Simulation summary

| crystal | system | theory | remark | result |
|---|---|---|---|---|
| bare (110) face of tungsten | reaction Hf(NMe2)4 → C8H23HfN4* + H* (by C-H scission; Hf(NMe2)4 = tetrakis(dimethylamido)hafnium) at a full inhibitor layer of tris(dimethylamino)(methyl)silane (bound by SiMe(NMe2)3 → SiC5H15N2* + C2H6N*; 1.3 per nm²), 1.48 nm² cell, gas at 10 Pa | transition-state theory on optB88-vdW//r²SCAN+rVV10 | not checked against measurements; an unconfirmed saddle; the inhibitors move aside, over an unknown barrier; with estimated vibrations | Arrhenius activation energy of the reaction from the adsorbed state (250 °C) 1.74 eV; log10 of the rate constant of the reaction from the adsorbed state in s⁻¹ (250 °C) -8.3; log10 of the reaction probability per collision (250 °C) -18.1 |
| bare (110) face of molybdenum | reaction Mo(CO)6 → Mo(CO)5* + CO* at a full inhibitor layer of octylphosphonic acid (bound by OctPO3H2 → PC8H18O3* + ½ H2; 5.9 per nm²), 1.54 nm² cell, gas at 10 Pa | transition-state theory on rev-vdW-DF2//r²SCAN+rVV10 | not checked against measurements; from a constrained structure, not a true saddle; the inhibitors move aside, over an unknown barrier; with estimated vibrations | log10 of the rate constant of the reaction from the adsorbed state in s⁻¹ (250 °C) -125.7 |
| bare Ru(0001) | reaction Ru(tmm)(CO)3 → Ru(tmm)(CO)2* + CO* (Ru(tmm)(CO)3 = tricarbonyl(trimethylenemethane)ruthenium) at a full inhibitor layer of octylphosphonic acid (bound by OctPO3H2 → PC8H18O3* + ½ H2; 5.7 per nm²), less one molecule per cell,, 1.57 nm² cell, gas at 10 Pa | transition-state theory on optB88-vdW//r²SCAN+rVV10 | not checked against measurements; from a constrained structure, not a true saddle; the inhibitors move aside, over an unknown barrier; the reference layer relaxed to a lower form; with estimated vibrations | log10 of the rate constant of the reaction from the adsorbed state in s⁻¹ (250 °C) -38.4 |
| amorphous HfO2 slab terminated by 6.7 F per nm² | reaction [C2H6N]* + MoO2Cl2 → Cl* + [C2H6N]MoO2Cl at a full inhibitor layer of (dimethylamino)trimethylsilane (bound by SiMe3(NMe2) + F* → C2H6N* + SiC3H9F; 2.5 per nm²), less one molecule per cell,, 1.19 nm² cell | rev-vdW-DF2//r²SCAN+rVV10 | not checked against measurements; one patch of a glass that a learned potential made; other bonds change too; the slab has a lower form | reaction energy (from the separated reactants to the adsorbed products) -2.05 eV; reaction energy (from the separated reactants to the separated products) -0.87 eV |